Computed values

Ag4In2Zn (100) (C2/m), slab thickness = 17.4 Å | optB88-vdW (remark: doubtful) | work function Φ 4.21 eV
Ba2Mg6Sn3 (P-62m) | r2SCAN meta-GGA | volume 29.8 Å^3/atom
HfO8Ti2V (Immm) | DFT (PBEsol) | volume 10.7 Å^3/atom
Ca2GeS4 (Fddd) | HSE06 hybrid DFT | unit cell dimension a 7.577 angstrom | unit-cell edge length b 12.25 angstrom | lattice parameter c 15.14 angstrom | density ρ 2.658 g cm⁻³ | mean nearest-neighbour distance 2.384 angstrom | avg. distance from Ca to its 6 NNs 2.877 angstrom; vs expt.: Ca2GeS4 (orthorhombic, Pnma): density 2.66 g/cm³ (calculated from X-ray cell)